Calculated properties

Q: What does r2SCAN+rVV10 give for a free-standing β-Ga2O3 (010) slab (C2/m phase) with 10 cation layers (indexed with a = 12.2 Å, b = 3.0 Å, c = 5.8 Å, 3 × (O → 2 F) per 69 Å² surface cell on each side) (remark: not checked against measurements)?
A: The average nearest-neighbour bond length in cation plane 1 counted inwards from the surface (mean of upper and lower faces) is 1.911 Å, the average nearest-neighbour bond length in cation plane 2 counted inwards from the surface (mean of upper and lower faces) is 1.912 Å, the average nearest-neighbour bond length in cation plane 3 counted inwards from the surface (mean of upper and lower faces) is 1.929 Å, the average nearest-neighbour bond length in cation plane 4 counted inwards from the surface (mean of upper and lower faces) is 1.929 Å and the average nearest-neighbour bond length in cation plane 5 counted inwards from the surface (mean of upper and lower faces) is 1.929 Å.

Q: What does scalar-relativistic r2SCAN give for the Sc + Sn system (two neutral atoms in free space) (lowest state identified, spin-unrestricted SCF)?
A: The expectation value of the total spin-squared operator S² at r = 1.2 Å is 0.76, the expectation value of the total spin-squared operator S² at r = 1.3 Å is 0.77, the expectation value of the total spin-squared operator S² at r = 1.4 Å is 0.77, the expectation value of the total spin-squared operator S² at r = 1.5 Å is 0.75, the expectation value of the total spin-squared operator S² at r = 1.6 Å is 0.75 and the expectation value of the total spin-squared operator S² at r = 1.8 Å is 0.76.

Q: What does PBEsol + spin-orbit coupling + Landauer transport give for the CsCl-type NiAl(110) / CsCl-type IrAl(110) junction (bottom layer first, strain at most 2.3%, close-packed rows parallel) (remark: the same calculation in r2SCAN missed its lab check on sharp joins of pure metals; an idealized interface)?
A: The RA is 4.61 fΩ m², the mean probability of reflection for electrons arriving from the underlying NiAl is 85.0 %, the R̄ for electrons incident from the upper IrAl is 54.3 % and the conductance per area from the Landauer formula is 0.1511 ×10¹⁵ S/m².

Q: What does harmonic transition-state theory on optB88-vdW//rev-vdW-DF2 give for the reaction SiH3N(CH3)2* → N(CH3)2* + SiH3* on Si-terminated tetragonal MoSi2(112) precovered with 12.1 O per nm² (slab cell with a surface area of 1.24 nm²) (remark: the same calculation in rev-vdW-DF2 missed its lab check on clean surfaces' barriers; the surface itself rearranges; the layer has a lower arrangement that the search missed; may include a further rebuilding of the surface; may be too fast, as any rise to the separated fragments isn't counted)?
A: The log10(kf/s⁻¹) at 200 °C is -0.6, the log10(kf/s⁻¹) at 300 °C is 1.7 and the log10(kf/s⁻¹) at 400 °C is 3.3.

Q: What does HSE06 on r2SCAN geometries give for a Zn atom (neighbours O at 1.96, 1.98, 1.99 and 2.05 Å; nearest metal Zn at 2.86 Å; 3.84 Å from the defect) at interstitial H (charge 0; as H on metal; nearest metals Zn at 1.9 Å, Zn at 2.2 Å, Zn at 2.7 Å, Zn at 2.7 Å and Zn at 2.9 Å) in amorphous indium-zinc oxide (1:3 In:Zn) (remark: a learned potential made the glass; the isotropic part lacks core polarization; this form is never the stable one in HSE06)?
A: The isotropic ⁶⁷Zn hyperfine coupling constant is 0.9 MHz, the principal ⁶⁷Zn HFCC (smallest in magnitude) is 0.0 MHz, the ⁶⁷Zn hyperfine tensor eigenvalue of second-largest magnitude is -0.3 MHz and the ⁶⁷Zn hyperfine principal value (largest in magnitude) is 2.9 MHz.

Q: What does ωB97M-V/C-PCM//B3LYP-D4 give for F⁻-induced Si–N bond scission in Si(NH2)2F-NHSiH3 (a cluster representing silicon nitride) in water (explicit solvation by 3 further H2O, 1 mol dm⁻³ etchant, by an associative mechanism) (remark: this method missed its lab check)?
A: The Gibbs energy of the third reaction intermediate (adduct) minus the summed Gibbs energies of the individual reactants at 25 °C is 33.8 kJ mol⁻¹, the ΔG(TS4) vs. separated reactants (H transfer, 25 °C) is 55.4 kJ mol⁻¹, the ΔG_IM4 relative to the sum of the isolated reactants (adduct, T = 25 °C) is 57.3 kJ mol⁻¹, the Gibbs energy change from the separated reactants to the fifth transition state (Si–N bond rupture) at 25 °C is 64.3 kJ mol⁻¹ and the G(product complex) − G(separated reactants) at 25 °C is -12.4 kJ mol⁻¹.

Task: estimate the scalar-relativistic r2SCAN result for a pair of neutral Cl atoms in vacuum (lowest state found, E_int/Vnn, with Vnn the nuclear repulsion energy) (remark: not checked against measurements).
Answer: screening function at an interatomic distance of 1.6 Å 0.000183, screening function at an interatomic distance of 1.8 Å -0.000895 and screening function at an interatomic distance of 2 Å -0.00124

Task: estimate the rev-vdW-DF2 result for SiF2CH3/RuSi(110) (CsCl-type, Ru/Si-terminated).
Answer: adsorbate net charge from Bader charge analysis 0.02 e, ΔΦ_ads at an area of 0.97 nm² per adsorbate 0.22 eV and highest adsorbate normal-mode frequency (harmonic approximation) 3021 1/cm

Task: estimate the DFT-r2SCAN result for an In atom (bonded to 5 O at 2.04 to 2.28 Å) in low-density a-InGaZnO4 (ρ = 5.53 g/cm³) (sample 8, generated by quenching, no defect introduced) (remark: such values missed their lab check, which had only other elements; a learned potential made the glass).
Answer: C_Q(¹¹⁵In) 307 MHz and ηQ 0.49

Q: What does LDA on r2SCAN+rVV10 geometries give for F_O at the 180° (11-20) DW in R3c-LiNbO3 (Y wall, q = +1, defect at rhombohedral fractional coordinates (0.875, 0.25, 0.625) of the non-polar parent, wall area per defect 82 Å²) (remark: not checked against measurements)?
A: The intrinsic domain-wall motion barrier (no defect) for the same wall area is 0.141 eV.

Task: estimate the DFT-r2SCAN result for Sb on the Si site at the (114)[1-10] symmetric tilt grain boundary in C11b WSi2 (on a Si site at a distance of 3.1 Å from the grain boundary plane, 1 solute atom per 0.82 nm² of boundary) (remark: not checked against measurements).
Answer: impurity segregation energy with respect to a substitutional lattice site in bulk WSi2 (negative if bound) -0.26 eV

Q: What does harmonic transition-state theory on RPBE//rev-vdW-DF2 give for CH2CHCH2* + O* -> CH2CCH2* + OH* on Ir (111)?
A: The 200 °C forward rate constant per site at unit coverages, log10(k/s⁻¹) is -1.8, the 300 °C forward rate constant per site at unit coverages, log10(k/s⁻¹) is 0.7, the 400 °C forward rate constant per site at unit coverages, log10(k/s⁻¹) is 2.5 and the log10 of the reverse rate constant in s⁻¹ at 300 °C, per site at unit coverages is 2.7.

Q: What does r2SCAN molecular dynamics give for a recoiling Hf atom in HfO2 (monoclinic baddeleyite structure, axes a < b < c, β = 99°, bonded to 7 O, 192-atom cell at 0 K, kicked about 3° off [100], 33° from pointing at a bonded neighbour, on a line that passes 1.1 Å from the O atom 1.7 Å ahead, one trajectory after a recoil of 14.3 eV) (remark: may be off, as a trajectory didn't conserve energy well)?
A: The PKA kinetic energy at t = 92.04 fs is 0.73 eV, the PKA kinetic energy at t = 137.04 fs is 0.14 eV, the PKA kinetic energy at t = 208.29 fs is 0.56 eV, the PKA kinetic energy at t = 309.53 fs is 1.90 eV, the PKA kinetic energy at t = 463.28 fs is 0.02 eV and the PKA kinetic energy at t = 695.77 fs is 0.06 eV.

Q: What does rev-vdW-DF2 give for the reaction Ru(Me-amd)2(CO)2* → Ru(CH3NC(CH3)NCH2)(Me-amd)(CO)2* + H* on Ru(10-15) (Me-amd: N,N'-dimethylacetamidinate) (remark: this method missed its lab check; DFT didn't follow the whole path)?
A: The activation energy from the adsorbed reactant is 0.73 eV and the transition-state energy referenced to the vapor-phase reactant is -4.94 eV.

Task: estimate the transition-state theory on r2SCAN+rVV10 result for W_1/α-Al2O3(0001) (adatom on the bare support) (remark: this method missed its lab check on barriers; assumes that the spin changes freely along the path).
Answer: site-to-site jump frequency per path along the easiest direction at 25 °C 0.0075 s⁻¹, site-to-site jump frequency per path along the easiest direction at 100 °C 7.2 s⁻¹, site-to-site jump frequency per path along the easiest direction at 250 °C 18000 s⁻¹ and site-to-site jump frequency per path along the easiest direction at 400 °C 1.4e+06 s⁻¹

Task: estimate the PBE0-D3(BJ)/SMD//B3LYP-D4 with no outer waters result for the aqueous conversion of [Ni(SO4)(OH)(H2O)4]⁻ (octahedral, triplet, ligand bound by 1 sulfuryl O) to [Ni(SO4)(OH)(H2O)3]⁻ (octahedral, triplet, ligand bound by 2 sulfuryl O) (balanced by liquid water; ligand, in any protonation state: sulfate) (remark: not checked against measurements).
Answer: standard free energy change ΔG° at 25 °C 5.7 kJ mol⁻¹

Task: estimate the DFT-r2SCAN result for Al0.75Sc0.25N (wurtzite), Ti content 12.5% of cation sites, compensating cation vacancies 4.17% of cation sites (stress-free, single Al28Sc12Ti6N48 special quasirandom structure, lowest-barrier path found without constraints for polarization reversal in 48 formula units) (remark: not checked against measurements; the saddle is unconfirmed).
Answer: polarization reversal barrier 32.8 meV per formula unit

Q: What does r2SCAN + T-matrix and Boltzmann transport give for W_B in BN (boron nitride) in F-43m, No. 216 (q = +1, 2S = 2, no scattering by free electrons or holes) (remark: this method missed its lab check on dopants that give free carriers; the defect's scattering is probably a little low; leaves out scattering by the defect's spin or reorientation)?
A: The defect concentration for a 10% reduction in lattice thermal conductivity at 300 K is 2.9e+18 cm⁻³ and the defect concentration for a 50% reduction in lattice thermal conductivity at 300 K is 4.5e+19 cm⁻³.

Q: What does ωB97M-V//ωB97X-D3(BJ) give for the gas-phase dissociation GaCl2(OMe)⁻ → GaCl(OMe) + Cl⁻ (remark: not checked against measurements)?
A: The fragmentation energy at 0 K is 2.14 eV.

Task: estimate the r2SCAN+rVV10 result for the band of the bend of CH bonded to two C and Ru (mixed with the C-C stretch of CH bonded to two C and Ru; the 4th highest in wavenumber of 5 such; 2 modes per cell) at the reacting site after the step O-H* + RuCp2 → O-Ru(C5H5)* + CpH on α-cristobalite SiO2(101) with 4.9 single silanols per nm² (1.6 nm² cell) (remark: not checked against measurements; the product may have lower forms).
Answer: IIR per cell (E ⊥ surface) 0.9 km/mol

Q: What does ωB97M-V//PBE0-D3(BJ) give for the gas-phase reaction (CH3)2NNH2 → CH3NCH2 + NH3 (remark: this method missed its lab check on main-group barriers)?
A: The one-step enthalpy of activation, 298 K is 291.8 kJ mol⁻¹.

Task: estimate the transition-state theory on r2SCAN+rVV10 result for one He atom in amorphous SiBCN with 8 at.% H (Si28B24N54C8H10 model) (at the bottleneck of one simulation cell, in a ring of 5 Si, 2 B and 7 N atoms, centered 1.64 Å from the nearest atom of the unperturbed glass, shortest contact He–H 1.75 Å) (remark: not checked against measurements; the glass is a bond-switching model; uncertain by an order of magnitude or more; a real film may be far more permeable).
Answer: log₁₀ gas permeability in mol·m/(m²·s·Pa), that cell, dilute limit, 25 °C -18.0, log₁₀ gas permeability in mol·m/(m²·s·Pa), that cell, dilute limit, 200 °C -16.2 and log₁₀ gas permeability in mol·m/(m²·s·Pa), that cell, dilute limit, 400 °C -15.3

Q: What does r2SCAN on HSE06 geometries give for a vacancy of Ge in rutile GeO2 in P42/mnm (charge -1, spin 1/2, about Cs symmetry, nucleus: O with 1 O at 1.33 Å, part of the defect and with the most spin) (remark: the state is in doubt)?
A: The CQ(¹⁷O) is 19.5 MHz and the atomic spin population (Voronoi partitioning) is 0.721 electrons.

Task: estimate the RPBE//rev-vdW-DF2 result for SiH4* + Br* → SiH3* + HBr* on Si-terminated TaSi2(10-12) (remark: only an estimate, as no saddle converged).
Answer: activation energy relative to the separately adsorbed reactants 1.53 eV

Q: What does r2SCAN+rVV10 give for an inhibitor layer of butanoic acid (bound by nPrCOOH → C4H7O* + O* + ½ H2) on bare W(110) (1.48 nm² cell, 0.7 molecules per nm²) (remark: the first product reacted further)?
A: The E_vac − EF is 4.57 eV.

Q: What does transition-state theory on rev-vdW-DF2//r2SCAN+rVV10 give for the reaction SiCl4(g) → SiCl3* + Cl* (dissociative adsorption) at two top atoms that surface each other across a trough (bare Si and bare Si) on otherwise hydrogen-covered silicon (110) surface (in-plane supercell area 1.25 nm²) (remark: r2SCAN+rVV10 missed its lab check on barriers)?
A: The log₁₀ of the rate of crossing the barrier from the gas, per free site, in s⁻¹, at p = 1 Torr and T = 400 °C is 0.9, the log₁₀ of the rate of crossing the barrier from the gas, per free site, in s⁻¹, at p = 1 Torr and T = 600 °C is 1.2, the log₁₀ of the rate of crossing the barrier from the gas, per free site, in s⁻¹, at p = 1 Torr and T = 800 °C is 1.5, the log₁₀ of the rate of crossing the barrier from the gas, per free site, in s⁻¹, at p = 1 Torr and T = 1000 °C is 1.7, the log10 of the rate constant in s⁻¹ from the adsorbed state at 400 °C is 9.6 and the log10 of the rate constant in s⁻¹ from the adsorbed state at 600 °C is 10.3.

Q: What does r2SCAN+rVV10 on rescaled PBEsol geometries give for tungsten as a solute on the (111) face of Cu (copper) in Fm-3m, No. 225 (unreconstructed stepped (332) surface, 11.7 Å wide terraces, close-packed B steps with triangular microfacets, one first-layer Cu at the terrace center replaced by W every 7.6 Å parallel to the step)?
A: The atomic magnetic moment of tungsten is 0.5 μB.

Task: estimate the B3LYP-D4/C-PCM result for the first intermediate in the aqueous cleavage of the Si-O bond of SiF2-O in the ring SiF2O(SiH2O)3 (a cluster model of SiO2) by HF with H3O⁺ (3 further explicit waters, etchant at 1 mol/L, its parts already together, associative path; at this point: adduct).
Answer: Si(central)–O(leaving) bond length 1.682 Å

Q: What does HSE06 on r2SCAN+rVV10 geometries give for Sr-doped monoclinic ZrO2 (P21/c) with Sr on 3.12% of cation sites and charge-compensating vacancies on 1.56% of O sites (on a (001) polar-phase template at +1% epitaxial strain, in its own energetically favored orientation, one Zr31SrO63 quasirandom configuration) (remark: not checked against measurements)?
A: The computed band-gap energy (counting any defect levels) is 5.22 eV.

Task: estimate the DFT-PBEsol result for (K, Ta) co-doped Ruddlesden-Popper Sr2TiO4 (1 K on Sr sites and 1 Ta on Ti sites per 4 formula units) (lowest arrangement found, stress-free, space group Pmm2, the ideal Ruddlesden-Popper cell's axes a ≤ b) (remark: the same calculation in r2SCAN+rVV10 missed its lab check; the cell is polar, so this may be a frozen ferroelectric's response).
Answer: frequency of the soft mode polarized along a 72 1/cm, ω_soft (E ∥ b) 72 1/cm, c-axis soft-mode frequency 351 1/cm, ratio of the soft-mode dielectric strength to the ionic permittivity along a 0.15, proportion of the ionic dielectric response along b arising from the soft phonon 0.15 and soft-mode fraction of the ionic dielectric constant along c 0.49

Task: estimate the RPBE ΔSCF on r2SCAN+rVV10 geometries result for a C atom (bonded to H, O and 2 C) of intact adsorbed AlMe2(OiPr) on bare, unpassivated (110) NiAl (coverage = 1.08/nm2) (remark: its lab check passed, but had no case like this).
Answer: C 1s BE (vs. EF, one-point calibration to experiment) 286.08 eV

Task: estimate the r2SCAN+rVV10 result for SiMe3Cl adsorbed on hydroxylated anatase TiO2(001), with 4.7 terminal OH per nm² (coverage 0.78 per nm², intact) (remark: not checked against measurements; the real surface's reconstruction is left out).
Answer: electronic adsorption energy ΔE_ads, exothermic negative -0.60 eV